DFT results

* C on Si's site near the interface of nitrided SiO2 on the polar faces of 4H-SiC, 1.1 Å into the 4H-SiC from interface 2, the C face, (000-1), of 4H-SiC against nitrided SiO2, at a site bonded to 2 C + 2 N: HSE06 (remark: one site in one model; includes a wider rearrangement of the stack; its rebonding leaves an atom further out short of a bond; this method missed its lab check; includes rebonding) vertical level above valence band of 4H-SiC (charge +1 to 0) 2.55 eV, relaxation energy after the vertical transition (charge +1 to 0) 1.36 eV, mass-weighted displacement ΔQ between the charge states (+1/0) 8.1 amu^½ Å